Within r2SCAN meta-GGA, cubic Ga5Bi3O12 (No. 230) (face: (1 0 0)) is found to have a surface energy of the most stable (100) termination of 0.76 J m-2.